DFT results

Crystal & Space group & Case & Method & Remark & Result \\
\hline
bare NiSi(010), in the setting Pnma, whose b is the shortest axis & - & N atom (bonded to N and O, and to Si of the surface) of intact adsorbed N2O, coverage 0.89 per nm² & r²SCAN ΔSCF on r²SCAN+rVV10 geometries & its lab check passed, but had no case like this; the thin slab distorts; the surface is metastable, as it has a lower form; at best metastable, as a reacted form is lower; a bond of the surface opens & core-level N 1s binding energy (from the Fermi level, calibrated to one measured line) 399.59 eV \\
vertical heterostructure of one SnSe$_2$ monolayer on one polar α-In$_2$Se$_3$-type In$_2$S$_3$ monolayer & - & commensurate 1×1 on 1×1 cell with the polar layer strained, its dipole moment away from SnSe$_2$, contact on its octahedrally coordinated side & HSE06 on r²SCAN+rVV10 geometries & not checked against measurements & valence band maximum relative to the vacuum above (at 0.25 of the way from Γ to M) -6.546 eV; share of the valence band maximum on layer 1 from the bottom 0.00 %; share of the valence band maximum on layer 2 from the bottom 100 %; conduction band minimum relative to the vacuum above (at Γ) -5.525 eV; share of the conduction band minimum on layer 1 from the bottom 96 %; share of the conduction band minimum on layer 2 from the bottom 4 % \\
regular Si-N bond near the interface of Si2N2O on Si(001) & - & 2.2 Å into the amorphous Si2N2O from interface 1, total charge 0, reaction: Si-N + HF → Si-F + H-N & r²SCAN+rVV10 & one path at one site in one model; the bonds that change differ from those named; may include a change elsewhere in the stack; not checked against measurements & reaction energy (final less initial state) -1.82 eV \\
a-BN with sp² hybridization & - & one Cl2 molecule, min.-energy site, 1 cell, d(center–nearest atom) = 3.04 Å in pristine glass, min. contact d(Cl···B) = 3.05 Å & r²SCAN+rVV10 & not checked against measurements; the glass is a bond-switching model; for the intact gas, which may also react with the glass & solution energy (from the free gas, negative if bound) -0.62 eV; zero-point correction to the solution energy 0.03 eV \\
gas-phase reaction Zr(iBu)(NMe2)3 → ZrH(NMe2)3 + Me2C=CH2 & - & - & ωB97M-V//PBE0-D3(BJ) & not checked against measurements & activation enthalpy at 298 K (one step) 119.9 kJ/mol; Gibbs energy of activation at 298 K and 1 bar (one step) 123 kJ/mol; Gibbs energy of activation at 500 K and 1 bar (one step) 124 kJ/mol; Gibbs energy of activation at 700 K and 1 bar (one step) 125 kJ/mol \\
gallium monoarsenide & F$\bar{4}$3m, #216 & O on As's site at the Ga core of the 90° Shockley partial, Burgers vector 1/6⟨112⟩, line along ⟨110⟩, glide plane (111), core structure: glide set, with the double-period reconstruction, one defect per 16.0 Å of line & r2SCAN & - & distance from O to its nearest atom (in the bulk, charge +1) 2.01 Å; Löwdin charge of O (in the bulk, charge +1) -0.67 e \\
Al(N(CH3)2)(iPr-amd) adsorbed on Al/Co-terminated CoAl(110) & - & iPr-amd: N,N'-diisopropylacetamidinate & optB88-vdW//rev-vdW-DF2 & the same calculation in rev-vdW-DF2 missed its lab check & formation energy (against Al(s), CH4(g), NH3(g) and H2(g)) 4.29 eV \\
Au & Fm-3m & Pt on Au's site next to a vacancy of Au, in the lowest form on its migration path & PBEsol & a rival form or path lies close; this method missed its lab check & relaxation volume -8.9 Å³ \\
Ru(0001), with a quarter layer of O in hcp hollows (2×2) & - & N atom (bonded to 2 C and Si) of intact adsorbed trimethyl(pyrrolidino)silane, coverage 0.99 per nm² & r²SCAN+rVV10 & - & shortest bond length N-C 1.41 Å; longest bond length N-C 1.48 Å; bond length N-Si 1.75 Å; height above the adsorbate-free surface's top heavy atom 2.5 Å \\
amorphous In-Zn-O with In:Zn = 5:1 & - & O atom (bonded to 3 In and 1 Zn at 2.03 to 2.22 Å), pristine, quenched model 1 & r²SCAN with semicore states & such values missed their lab check; a learned potential made the glass & quadrupole coupling C_Q of ¹⁷O 1.51 MHz \\
amorphous SiO$_2$ with a surface OH density of 4.1 nm⁻² & - & band of the rock of CH3 bonded to C (mixed with the Hf-N stretch of N bonded to two C and Hf; the 4th highest in wavenumber of 4 such; one mode per cell) at the reacting site after the step O-H* + Hf(NEtMe)4 → O-Hf(NEtMe)3* + HNEtMe, cell area 1.5 nm² & rev-vdW-DF2 & not checked against measurements; one small patch, and a learned potential made the glass; the product may have lower forms & infrared intensity (per cell, field normal to the surface) 0.0 km/mol \\
oxygen interstitial defect in amorphous In-Ga-Zn oxide of metal composition In:Ga:Zn = 1:2:1 & - & site-averaged, E$_F$ at the CBM, relative to ½O$_2$ & HSE06 (relaxed in HSE06) & a learned potential made the glass; not checked against measurements, and a related check on crystals missed & formation energy (charge 0) 0.93 eV; formation energy (charge -1) 0.25 eV; formation energy (charge -2) -1.40 eV \\